Calculated properties

amorphous mixed oxide of indium, gallium and zinc in the atomic proportions 2:3:1, hydroxyl's O at interstitial H (charge +1) | HSE06 ΔSCF on r2SCAN geometries (remark: a learned potential made the glass; some sites aren't minima in HSE06; some sites include a lasting rearrangement of the glass) | scatter (1σ) of the core-level O 1s binding-energy shift (over 34 sites) 0.36 eV